Q: What does GW (G0W0 from r2SCAN) give for a 2D form of W2S3Te (C2/m, No. 12) (N = 2 layers)?
A: The calculated band gap is 1.6 eV.

Q: What does DFT-PBEsol give for a (11-20) slab of barium copper antimonide BaCuSb (P6_3/mmc, No. 194) (film thickness 6.8 Å)?
A: The electron affinity is 3.1 eV.

Task: estimate the MACE-MPA-0 (machine-learned potential) result for a neutral Y vacancy in yttrium scandium arsenide Y2ScAs2 (P4/mbm, No. 127) (relative to the pure elements, supercell of 30 atoms).
Answer: E_form 2.3 eV

Q: What does r2SCAN+D3(BJ)-ATM give for Mg2ZnN2 (I4/mmm)?
A: The calculated band gap is 0.7 eV.

Q: What does CAM-B3LYP give for Pd substituting for Ta in Ta2O5 (Cmmm) (1 in 8) (remark: doubtful)?
A: The calculated maximum gap around the Fermi energy is 3.012 eV.
Measurements on undoped Ta2O5 (phase not stated) find a band gap of 4.2 eV (300 K).

Q: What does DFT-HSE06 give for C on the P site (site 2 of 2) in InGa2PAs2 (P3m1, No. 156) (1 out of 8)?
A: The calculated maximum gap around the Fermi energy is 0.804 eV and the calculated HOMO-LUMO energy gap ΔEHL is 0.000 eV.

Task: estimate the DFT-HSE06 result for Cd2Hg2ZnS5 (I-4m2).
Answer: lattice constant a 4.095 angstrom, c lattice constant 29.18 angstrom, theoretical density 5.780 g/cm³, average nearest-neighbor distance 2.497 angstrom and shortest interatomic distance 2.388 angstrom

Task: estimate the WC result for a (010) slab of Ni-Cu-Al compound NiCu2Al2 (Cm, No. 8) (film thickness 7.1 Å) (remark: doubtful).
Answer: near-Fermi-level density of states (DOS, window half-width ≈ 0.2 eV) 0.331 states/eV per atom

Task: estimate the DFT-r2SCAN result for the hafnium molybdenum silicide Hf5MoSi4 (P4/m, No. 83).
Answer: volume per atom 17 Å³/atom

Task: estimate the DFT-HSE06 result for Te on the S site (next to 1 Sb) in a sheet of SbS2 (1 out of 20) (remark: doubtful: the cells may differ in a second way, such as a distortion that only some of them made, so their differences needn't come from the stated change).
Answer: calculated maximum gap around the Fermi energy 2.202 eV and calculated HOMO-LUMO energy gap ΔEHL 2.202 eV

Q: What does PET-OMat-S (machine-learned potential) give for the (110) surface of Bi3InTe6 (Cmc21) (9.6 Å film)?
A: The surface formation energy is 0.0 J/m2.

Task: estimate the SOGGA result for Ga6As4PSb (P1, No. 1) (remark: doubtful: it includes the strain energy of another functional's geometry).
Answer: mixing energy relative to Ga6P5Sb and Ga6As5Sb in the Cm structure 7.611 meV atom⁻¹